Task: estimate the r2SCAN meta-GGA result for Cr_i in rhombohedral FOY (remark: this charge state isn't settled).
Answer: nearest-neighbour Cr–O distance, charge state -2 2.16 Å